DFT results

[MACE-MPA-0 (machine-learned potential)] rhombohedral LaIrH6 [R-3m]: bulk modulus B = 69 GPa
[PBEsol] rhombohedral ScInS2 [R-3m]: bulk modulus B = 55 GPa
[PET-OMAD-S (machine-learned potential)] orthorhombic Cs2PdTe2 [Immm]: bulk modulus B = 21 GPa
[PET-OMat-S (machine-learned potential)] tetragonal NaK2AgO2 [I4/mmm]: bulk modulus B = 29 GPa
[PBEsol] orthorhombic KLi2Bi [Pmmn]: bulk modulus B = 16 GPa
[PET-OMAD-S (machine-learned potential)] L12 YAl3 [Pm-3m]: bulk modulus B = 80 GPa
[PBEsol] orthorhombic La2InSi2 [Immm]: bulk modulus B = 72 GPa
[PBEsol] monoclinic Hf2W [C2/m]: bulk modulus B = 144 GPa
[PET-OMAD-S (machine-learned potential)] tetragonal In5Ga2Sb7 [I-4m2]: bulk modulus B = 43 GPa
[PET-OMat-S (machine-learned potential)] CaLa2Cu [R-3m]: bulk modulus B = 23 GPa
[MACE-MPA-0 (machine-learned potential)] trigonal ordered Rb0.5K1.5NaSb [P3m1]: bulk modulus B = 13 GPa
[HSE06] Co5NiAl2 [I4/mmm]: bulk modulus B = 155 GPa
[HSE06] tetragonal Fr2CuBr5 [P4/mmm] (remark: doubtful: it relaxed to a cell whose proportions differ from the given one's by over 8%): bulk modulus B = 9 GPa
[PBEsol] rock salt SrSe: bulk modulus B = 46 GPa [expt.: bulk modulus 45 GPa]
[PET-OMAD-S (machine-learned potential)] rhombohedral KRb2Cu3P2 [R-3m]: bulk modulus B = 25 GPa
[PBEsol] tetragonal IrInO4 [I41md]: bulk modulus B = 209 GPa
[r²SCAN] MgGeO3 ilmenite: bulk modulus B = 191 GPa [expt.: bulk modulus 187 GPa (ilmenite, powder, isothermal, K' assumed 4, cubic anvil press XRD)]
[PBEsol] rhombohedral CdGaAsS [R3m]: bulk modulus B = 66 GPa
[PBEsol] LaPt2Si [R-3m]: bulk modulus B = 126 GPa
[PBEsol] tetragonal ordered Hf0.5Zr0.5GeO4 [I-4m2]: bulk modulus B = 209 GPa
[HSE12] trigonal CaScCu2Al2 [P-3m1]: bulk modulus B = 62 GPa
[PBEsol] monoclinic Y6Zn4GaSn [C2/m]: bulk modulus B = 69 GPa
[PBEsol] rhombohedral Nb2FeZn3 [R-3m]: bulk modulus B = 163 GPa
[PET-MAD-S 1.6 (machine-learned potential)] rhombohedral In2Al5Sb7 [R3m]: bulk modulus B = 48 GPa
[HISS] cubic ordered Ta0.5Nb0.5W [Fm-3m]: bulk modulus B = 271 GPa
[PBEsol] rhombohedral ordered Mg0.2Cd0.8Te [R3m]: bulk modulus B = 40 GPa
[SevenNet-0 (machine-learned potential)] tetragonal ScIr2NiB [P4/mmm]: bulk modulus B = 184 GPa
[PBEsol] Pd5PtSn2 [I4/mmm]: bulk modulus B = 188 GPa
[PBEsol] tetragonal TiMoRh3Co3 [P-4m2]: bulk modulus B = 269 GPa
[LDA] Cd4SSe2Te [P-4m2]: bulk modulus B = 57 GPa
[PBEsol] rhombohedral Ga7P2As3Sb2 [R3m]: bulk modulus B = 65 GPa
[PBEsol] rhombohedral CuSnTe2 [R-3m]: bulk modulus B = 66 GPa